First-principles data

Within rev-vdW-DF2, Ru(cyclo-CCH2CH2CHCHCH2CH2CH)(CO)3* → Ru(CO)3* + cyclo-CCH2CH2CHCHCH2CH2CH* on Ru(0001) (remark: the saddle is mainly another motion than the bond's breaking) is found to have a Ru-C distance in the transition state (breaking bond) of 2.17 Å, a magnitude of the transition state's imaginary frequency (rigid slab) of 56 cm-1, a net Bader charge on the adsorbate in the transition state of -1.23 e and a zero-point correction to the forward barrier of -0.01 eV.